DFT results

Formula & Symmetry & Theory & V/N [Å³/atom] \\
\hline
cadmium hafnium oxide (Cd2HfO4) & C2/m & optB88-vdW & 14 \\
Hf4N3O & Cmmm & HSE06 & 12 \\